| Crystal | Symmetry | System | Method | Remark | Result |
|---|---|---|---|---|---|
| clean Ir(111) | - | band of the bend of SiH bonded to three Ir (the lower in wavenumber of 2 such; one mode per cell) at the reacting site after the step SiH3* → SiH2* + H* (earlier: SiH4 dissociates at its bond to H), cell area 1.0 nm² | rev-vdW-DF2 | not checked against measurements; one H had left the Si atom beforehand, which the equation doesn't show; the product may have lower forms | per-cell infrared absorption intensity for light polarized normal to the surface 0.0 km/mol |
| Si(100)-2×1 surface saturated with H–Si–Si–NH2 dimers, all oriented the same way within a row | - | B atom (bonded to 3 F, and to N of the surface) of intact adsorbed BF3, adsorbate coverage of 0.85 per nm² | r²SCAN+rVV10 | - | shortest B–F bond length 1.37 angstrom; longest B-F bond distance 1.39 angstrom; B(adsorbate)-N(surface) bond distance 1.61 angstrom; vertical position with respect to the top non-H surface atom prior to adsorption 0.2 angstrom |
| hydroxylated monoclinic HfO2(-111) with terminal and bridging OH densities of 2.3 and 2.3 nm⁻² respectively | - | band of the C-H stretch of CH2 bonded to C and Ga (the lower in wavenumber of 2 such; one mode per cell) at the reacting site after the step O-H* + GaEt3 → O-GaEt2* + C2H6, cell area 1.3 nm² | PBEsol | not checked against measurements; the product may have lower forms; rough, from few k-points | per-cell infrared absorption intensity summed over x and y in the surface plane 73 km/mol |
| interstitial oxygen just below the ruthenium (10-10) surface | - | weakest-bound of 7 O_ads per cell (10.1 nm⁻²) taken to its lowest-energy O_sub site ≤ 2.15 Å deep, the rest remaining O_ads | rev-vdW-DF2 | - | ν_min(O) (lowest of 3 modes, fixed host) 550 cm⁻¹; O vib. freq. (fixed host, 2nd highest of 3 modes) 580 cm⁻¹; highest of the three vibrational frequencies of O (host atoms fixed) 657 cm⁻¹ |
| amorphous In-Ga-Zn oxide (In:Ga:Zn = 3:2:1) | - | O atom (bonded to 2 In and 1 Ga; 3.87 Å from the defect) at interstitial H (charge +1; as a hydroxyl; nearest metals In at 2.6 Å, In at 2.6 Å, Ga at 2.6 Å, Ga at 2.7 Å and In at 3.0 Å) | r2SCAN | not checked against measurements; a learned potential made the glass; without the cell's charged background, about 0.2 eV higher per unit of positive charge; with the core hole its sign may differ | O 1s XPS binding energy shift (initial-state approximation) referenced to the mean of all O sites in the defect-free film -0.58 eV; defect-induced initial-state shift in the O 1s binding energy of the same atom 0.22 eV |
| intermediate of the gas-phase protolysis Rh(hfac)(CO)2 + (CH3)2NNH2 → Rh(CH3N(CH3)NH)(CO)2 + Hhfac | - | singlet, whose only reacting bonds are the old H-N and the new Rh-N; Hhfac: hexafluoroacetylacetone (enol), hfac: hexafluoroacetylacetonate | r²SCAN-D4//ωB97X-D3(BJ) | not checked against measurements | enthalpy at 298 K with respect to the infinitely separated reactants 2.1 kJ mol⁻¹ |
| bare Al(111) | - | Cl atom (bonded to Mo, and to Al of the surface; one of 4 alike) of intact adsorbed MoCl5, coverage 0.91 per nm² | PBEsol ΔSCF on r²SCAN+rVV10 geometries | its lab check passed, but had no case like this; may be in another magnetic state | Cl 2p3/2 core-level binding energy (CLBE, Fermi-level reference, aligned to one measured peak) 198.30 eV |
| amorphous Ga-Zn mixed oxide with a molar Ga-to-Zn ratio of 2:1 | - | O atom (bonded to 2 Ga and 1 Zn; to 3 Ga without the defect; 2.54 Å from the defect) at interstitial H (charge +1; as a hydroxyl; nearest metals Ga at 2.4 Å, Zn at 2.5 Å, Zn at 2.6 Å, Ga at 2.7 Å and Ga at 3.0 Å) | r2SCAN | such values missed their lab check; a learned potential made the glass; includes a lasting rearrangement of the glass | ¹⁷O quadrupolar coupling constant C_Q 5.20 MHz; η_Q 0.87 |
| amorphous In-Ga mixed oxide with a molar In-to-Ga ratio of 1:5 | - | Ga atom (bonded to 4 O; to 5 O without the defect; 2.16 Å from the defect) at an O vacancy (charge +2; the missing O was bonded to 3 Ga; nearest metals Ga at 1.9 Å, Ga at 2.2 Å, Ga at 2.8 Å, Ga at 3.0 Å and Ga at 3.3 Å) | r2SCAN | such values missed their lab check; a learned potential made the glass; includes a lasting rearrangement of the glass | ⁷¹Ga quadrupolar coupling constant C_Q -15.2 MHz; η_Q 0.71 |
| monoclinic gallium oxide | - | Li_Ga–N_O pair, charge 0, spin 1/2, on the O site with 3 Ga at a mean 1.91 Å and the Ga site with 6 O at a mean 2.00 Å, about C1 symmetry, nucleus: Ga with 5 O at 1.94 to 2.03 Å and 1 N at 2.11 Å, 2.11 Å from the atom with the most spin | HSE06 | the isotropic part lacks core polarization | Fermi contact term for ⁶⁹Ga -56.4 MHz; Ga-69 dipolar hyperfine constant A_dip (A∥ = A_iso + 2A_dip) 1.22 MHz |
| second intermediate in the aqueous cleavage of the Si-N bond of Si(OSiH3)2(NH2)-NHSiH3 (a cluster model of silicon oxynitride) by H2PO4⁻ | - | 3 further explicit waters, etchant at 1 mol/L, associative path; at this point: adduct | B3LYP-D4/C-PCM | - | d(Si–N) for the bond to the leaving group 1.957 angstrom |
| non-crystalline In–Ga–Zn oxide with [In]:[Ga]:[Zn] = 1:3:6 | - | O atom (bonded to 1 In, 1 Ga and 2 Zn; 3.51 Å from the defect) at interstitial H (charge +1; as a hydroxyl; nearest metals Zn at 2.3 Å, Zn at 2.4 Å, Zn at 2.8 Å, Zn at 2.9 Å and In at 2.9 Å) | HSE06 on r²SCAN geometries | such values missed their lab check; a learned potential made the glass | ¹⁷O quadrupolar coupling constant C_Q 1.81 MHz |
| bare (10-10)-oriented GaN surface | - | ordered monolayer of the thiol C4H10S (R-SH → RS* + H*, R = butyl, H* on a surface anion), molecular coverage 4.06 nm⁻², 2 per periodic cell | rev-vdW-DF2 | - | N_gauche in the tails 0 per cell; average number of bonds between adsorbate and surface, N_b 1.5 per molecule; bond length ⟨r(S_mol–Ga_surf)⟩ 2.43 angstrom |
| hydroxylated wurtzite ZnO(0001) surface with 5.6 OH per nm² in bridge sites | - | surface Zn atom (bonded to 4 O; 1.4 Å below the adsorbate-free surface's top heavy atom; one of 3 alike) beside intact adsorbed SiMe2(NMe2)2, adsorbate coverage of 0.92 per nm² | r²SCAN on r²SCAN+rVV10 geometries | the slab has an unscreened polarization field; a bond of the surface opens | net Bader charge of the zinc atom in the ground state 1.30 e; q_Bader(Zn) with the core hole (hole charge included) 1.88 e |
| rutile titanium dioxide | No. 136 | Cl_i | HSE06 | a lower state may be missing; an unsure finite-size correction; the host's gap is unsure; this method missed its lab check | (5+/3+) charge transition level above the VBM 1.62 eV; (5+/3+) charge transition level below the CBM 1.80 eV |
| monoclinic ZrO2 | P21/c | Cl on O's site next to Nb on Zr's site, charge 0, spin 1, on the O site with 3 Zr at a mean 2.09 Å, about C1 symmetry, nucleus: O with 3 Zr at 2.14 to 2.29 Å and 1 Nb at 2.23 Å, 2.23 Å from the atom with the most spin | DD-PBE0 on HSE06 geometries | - | a_iso(¹⁷O) 0.93 MHz; ¹⁷O dipolar hyperfine coupling T (A∥ = a_iso + 2T) 1.69 MHz; nuclear quadrupole coupling constant of ¹⁷O -1.59 MHz; Voronoi spin population of the atom 0.054 electrons |
| amorphous Y2O3 | - | one Ar atom, at one cell's bottleneck, in a ring of 5 Y and 5 O atoms, centred 1.91 Å from the nearest atom of the undisturbed glass, closest contact Ar to O 2.38 Å | r²SCAN+rVV10 | not checked against measurements; a learned potential made the glass; bonds of the glass change | activation energy for permeation, from the gas phase to the top of the easiest path through the glass 3.02 eV; activation energy for diffusion, from the most stable site to the top of the easiest path through the glass 2.64 eV; change in the permeation barrier due to zero-point motion 0.03 eV |
| gas-phase protolysis Ti(CH3)2Cp2 + CH3OH → Ti(CH3O)(CH3)2Cp + CpH | - | - | ωB97M-V//ωB97X-D3(BJ) | - | κ_Eckart (highest TS, 100 °C) 3; κ_Eckart (highest TS, 200 °C) 1.9; κ_Eckart (highest TS, 300 °C) 1.5; κ_Eckart (highest TS, 400 °C) 1.4 |
| reaction of adsorbed cyclo[CH(O)CHCHCH2CHCH] with adsorbed O to adsorbed cyclo[CH(O)CHCHCHCHCH] and OH on Rh(100) | - | - | harmonic transition-state theory on r²SCAN+rVV10//rev-vdW-DF2 | the same calculation in rev-vdW-DF2 missed its lab check on barriers | log₁₀(k_1/s⁻¹), forward step, per site with θ = 1 for each adsorbed reactant, T = 200 °C 2.2; log₁₀(k_1/s⁻¹), forward step, per site with θ = 1 for each adsorbed reactant, T = 300 °C 4.1; log₁₀(k_1/s⁻¹), forward step, per site with θ = 1 for each adsorbed reactant, T = 400 °C 5.4 |
| reaction Cu(hfac)2(g) + 2 Al(C2H5)3(g) → CuAl2(s) + 3/2 CF3CHCHC(CF3)O(g) + 6 C2H4(g) + 5/2 CO(g) + H2(g) + 3 HF(g) | - | hfac: hexafluoroacetylacetonate | ωB97M-V with measured sublimation enthalpies and rev-vdW-DF2's formation energy of the solid | this method missed its lab check | ΔH(298 K) of reaction 4.44 eV |
| non-crystalline In–Ga–Zn oxide with [In]:[Ga]:[Zn] = 4:1:1 | - | In atom (bonded to 6 O; 2.95 Å from the defect) at an O vacancy holding one H (charge -1; as H on metal; the missing O was bonded to 4 In; nearest metals In at 1.6 Å, In at 2.0 Å, In at 2.3 Å, In at 2.7 Å and In at 3.8 Å) | r2SCAN | such values missed their lab check, which had only other elements; a learned potential made the glass; it may ionize in a larger cell; metals trap two of the electrons, and in HSE06 such forms are almost never as stable as charge +1 | ¹¹⁵In C_Q -153 MHz; η_Q 0.40 |
| gas-phase DEA of MoCl5(hmds) with loss of a neutral bis(trimethylsilyl)aminyl radical to give MoCl5⁻ | - | hmds: bis(trimethylsilyl)amido | B2GP-PLYP-D3(BJ)//ωB97X-D3(BJ) | not checked against measurements; the double hybrid and the other functionals disagree | thermochemical reaction threshold ΔE(0 K) -1.82 eV |
| reaction in which H2SO5 in water oxidizes the silicon–germanium bond of the SiGe model cluster SiH3-GeH3 | - | 3 additional explicit water molecules, 1 M preassociated etchant, single-step oxidation | ωB97M-V/SMD//B3LYP-D4 | this method missed its lab check; ωB97M-V's barriers for Ge and SiGe are far above those from measured etch rates | largest free energy barrier at 25 °C measured from the reactants or any preceding minimum 133.7 kJ mol⁻¹; log10 of the per-bond transition state theory rate in s⁻¹ at 25 °C with 1 M preformed etchant complex -10.6 |
| 3C-silicon carbide | No. 216 | Fe_Si, 3C polytype, charge -1, spin 5/2, about Td symmetry, nucleus: C with 3 Si at 1.85 Å and 1 Fe at 2.00 Å, 2.0 Å from the atom with the most spin, mean of 4 alike | r²SCAN on HSE06 geometries | - | Voronoi spin population of the atom 0.166 electrons |
| amorphous Ga-Zn mixed oxide with a molar Ga-to-Zn ratio of 5:1 | - | Ga atom (bonded to 5 O at 1.86 to 2.13 Å) (the lower in coupling of 2 such), quenched sample no. 8, free of defects | r²SCAN with semicore states | such values missed their lab check; a learned potential made the glass | ⁷¹Ga quadrupolar coupling constant C_Q -17.7 MHz |
| a Si dangling bond (backed by three O) near the interface of SiO2 on Si(001) | - | 3.1 Å into the amorphous SiO2 from interface 1, total charge 0, reaction: Si-Cl + H2O → Si-OH + HCl | HISS | one path at one site in one model; the top is that of the reactants' approach, before the bond breaks; the products have a lower arrangement; not checked against measurements | reverse activation energy 0.87 eV |
| aqueous Si-O scission with F⁻ as the etching species (Si(OSiH3)(OH)2-OSiH3 cluster for SiO2) | - | with 6 extra explicit water molecules and 1 M etchant, via an associative route | ωB97M-V/SMD//B3LYP-D4 | this method missed its lab check | largest free energy barrier at 25 °C measured from the reactants or any preceding minimum 58.9 kJ mol⁻¹; log10(k_Eyring/s⁻¹) per bond at 25 °C with 1 mol/L etchant 2.5; log10 k_Eyring (second order, per bond, k in L mol⁻¹ s⁻¹, dilute limit, 25 °C) 2.5 |
| an extra Ir atom in amorphous ZrSiO4 | - | Fermi level at mid-gap | r²SCAN+rVV10 on r²SCAN geometries | not checked against measurements; a learned potential made the glass | thermodynamically stable charge state 1 e |
| bare InAs(111)B-(2×2) | - | reaction PH2C(CH3)3(g) → PHC(CH3)3* + H* (dissociative adsorption) at two atoms of one trimer (bare As and bare As), 1.92 nm² surface cell | RPBE//r²SCAN+rVV10 | not checked against measurements | E_ads before reaction (negative = bound) 0.23 eV; energy change on going from the separated reactants to the product 0.56 eV |
| HfSiO4 | I41/amd | Pt on Si's site | r2SCAN | the spin is unsure | number of unpaired electrons in the +1 charge state 1; number of unpaired electrons in the 0 charge state 0.0; number of unpaired electrons in the -1 charge state 1; number of unpaired electrons in the -2 charge state 0.0; number of unpaired electrons in the -4 charge state 0.0; μ_Pt in the PAW sphere at defect charge state q = +1 0.45 μB |
| ordered Hf0.5Zr0.5O2 | No. 7 | F_O–Y_Zr pair, polar orthorhombic phase, Hf and Zr in alternate (001) planes, charge -1, spin 1/2, on the O site with 1 Hf and 2 Zr at a mean 2.11 Å, about C1 symmetry, nucleus: O with 2 Hf at 2.14 to 2.18 Å and 2 Zr at 2.14 to 2.18 Å, 2.18 Å from the atom with the most spin | PBEsol on HSE06 geometries | this charge is never the stable one | a_iso(¹⁷O) 0.09 MHz; ¹⁷O dipolar hyperfine coupling T (A∥ = a_iso + 2T) -5.73 MHz; nuclear quadrupole coupling constant of ¹⁷O -0.77 MHz; Voronoi spin population of the atom 0.073 electrons |
| tungstenite (tungsten disulfide) | No. 194 | Cl_S–Nb_W pair, 2H polytype, experimental lattice constants, charge state 0 | r2SCAN | - | average net Bader charge of 3 sulfur atoms at a distance of 2.6 Å from the defect centre -0.73 e; average net Bader charge of 2 tungsten atoms at a distance of 2.6 Å from the defect centre 1.32 e; average net Bader charge of 3 sulfur atoms at a distance of 3.4 Å from the defect centre -0.71 e; average net Bader charge of 2 tungsten atoms at a distance of 3.4 Å from the defect centre 1.33 e; average net Bader charge of 2 sulfur atoms at a distance of 4.0 Å from the defect centre -0.68 e; average net Bader charge of 2 tungsten atoms at a distance of 4.1 Å from the defect centre 1.34 e |